{"compound": "Sc5Bi4Se", "system": "(001) slab, about 15 Å thick (on the ordered crystal's own axes)", "method": "PBEsol", "a-axis lattice constant [Å]": 4.135, "average nearest-neighbour interatomic distance [Å]": 2.825, "thickness d from the bottommost to the topmost atom [Å]": 11.86}
{"compound": "LaPdIn", "space_group": "P-62m", "method": "r2SCAN", "a-axis lattice constant [Å]": 7.701, "unit-cell edge length c [Å]": 4.237, "density [g/cm^3]": 8.244, "average nearest-neighbour interatomic distance [Å]": 2.963, "closest atom–atom distance [Å]": 2.824, "measured": "a = 7.729, c = 4.135 Å (Fe2P type)"}
{"compound": "Sc3Pd2In4", "space_group": "#143", "system": "Lu(Sc), 1 in 9", "method": "r2SCAN", "a-axis lattice constant [Å]": 7.724, "unit-cell edge length c [Å]": 3.582, "average bond length at the dopant site (13 nearest neighbors) [Å]": 3.218, "atomic volume change ΔΩ/Ω0 [%]": 0.759}
{"compound": "CaFeO2Cl", "space_group": "#12", "system": "Sc(Ca), 1 in 6", "method": "r2SCAN", "remark": "not the ground state", "a-axis lattice constant [Å]": 10.15, "b-axis length [Å]": 3.779, "unit-cell edge length c [Å]": 8.655, "average bond length at the dopant site (3 nearest neighbors) [Å]": 2.024, "atomic volume change ΔΩ/Ω0 [%]": -1.401}
{"compound": "La3CoBi", "space_group": "I4/mcm", "method": "r2SCAN", "a-axis lattice constant [Å]": 7.575, "unit-cell edge length c [Å]": 10.56}
{"compound": "Pd2Sn", "space_group": "Pnma", "system": "In substituting for Sn, 1 in 8", "method": "r2SCAN", "a-axis lattice constant [Å]": 5.709, "b-axis length [Å]": 4.310, "unit-cell edge length c [Å]": 8.179, "average bond length at the dopant site (10 nearest neighbors) [Å]": 2.811, "atomic volume change ΔΩ/Ω0 [%]": -0.203}
{"compound": "RuIn3", "system": "(100) film, about 10 Å thick", "method": "PBEsol", "a-axis lattice constant [Å]": 6.983, "b-axis length [Å]": 7.235, "average nearest-neighbour interatomic distance [Å]": 2.656, "thickness d from the bottommost to the topmost atom [Å]": 8.858}
{"compound": "Mg5VRh6", "space_group": "#65", "method": "r2SCAN", "a-axis lattice constant [Å]": 4.327, "b-axis length [Å]": 12.96, "unit-cell edge length c [Å]": 6.182, "density [g/cm^3]": 7.563, "average nearest-neighbour interatomic distance [Å]": 2.604, "closest atom–atom distance [Å]": 2.553}